Calculated properties

Within r²SCAN, WO3 (Pm-3m) (remark: has imaginary modes; without LO-TO splitting) is found to have a highest-frequency Γ mode without LO–TO splitting of 575 cm⁻¹.